Simulation summary

Formula	Case	Theory	Remark	Energy of mixing from WTe2 and WSe2 as such sheets [meV/atom]
WTeSe	2D slab	HSE06	doubtful: it includes the strain energy of another functional's geometry	-10.09